DFT results

With r2SCAN+rVV10, we obtain for triclinic C$_{14}$H$_{12}$Co$_{3}$N$_{2}$O$_{12}$ in P$\bar{1}$, triclinic (300 K) a median heat-carrier speed in the least thermally conductive direction of 1.7 km/s and a median phonon lifetime (heat-carrying modes, minimum-κ direction) of 6.7 ps. Calculations on BaSn3S4 in Pm with r2SCAN+rVV10 and r2SCAN yield a centre wavenumber of the strongest Raman band of 183 cm^-1, an area percentage of the strongest Raman peak of 21, a scattering efficiency of the strongest Raman-active phonon of 8700 ×10⁻⁹ per cm per sr, a total Raman efficiency S$_{tot}$ of 42000 ×10⁻⁹ per cm per sr and a mean ε$_{∞}$ of 9.74. With DFT (r2SCAN), we obtain for orthorhombic TaScP in Pnma, orthorhombic (300 K) (remark: metallic, and in good metals electrons carry most of the heat; the lattice part leaves out scattering by electrons, so may be too high) a phononic part of the thermal conductivity for heat flow along the crystallographic a axis of 14 W/m-K, a lattice thermal conductivity along the b axis of 20 W/m-K and a lattice thermal conductivity along the c axis of 14 W/m-K. Calculations on orthorhombic MgCaSrAs$_{2}$ in Cmc2$_{1}$, orthorhombic with r2SCAN+rVV10 yield a volume of 26.3 Å^3/atom. With DFT (r2SCAN), we obtain for orthorhombic Ag$_{2}$PdLa in Cmcm, orthorhombic an ω$_{p}$ (E ∥ a) of 4.1 eV, a plasma frequency along the b axis of 2.4 eV and a c-axis plasma frequency of 4.2 eV. With r2SCAN+rVV10, we obtain for monoclinic C$_{8}$H$_{8}$CoN$_{4}$O$_{2}$S$_{2}$ in P2$_{1}$/c, monoclinic a mean vibrational wavenumber of the Co sublattice of 177 cm^-1, a mean vibrational wavenumber of the C sublattice of 825 cm^-1, a mean vibrational wavenumber of the O sublattice of 482 cm^-1, a mean vibrational wavenumber of the N sublattice of 721 cm^-1, a mean vibrational wavenumber of the H sublattice of 1627 cm^-1 and a mean vibrational wavenumber of the S sublattice of 234 cm^-1. Calculations on monoclinic ordered PtSe$_{0.5}$S$_{1.5}$ in C2/m, monoclinic with r2SCAN+rVV10 yield a root-mean-square displacement of platinum atoms along a at 298 K of 0.083 Å, a r.m.s. amplitude of vibration of platinum parallel to the b axis at 298 K of 0.060 Å, an rms displacement of Pt along c at 298 K of 0.063 Å, a root-mean-square displacement of selenium atoms along a at 298 K of 0.090 Å, a r.m.s. amplitude of vibration of selenium parallel to the b axis at 298 K of 0.076 Å and an rms displacement of Se along c at 298 K of 0.080 Å. With DFT (r2SCAN), we obtain for SrCa3O4 in Pm-3m a closest Ca–O contact distance of 2.45 Å and a closest Sr–O contact distance of 2.45 Å.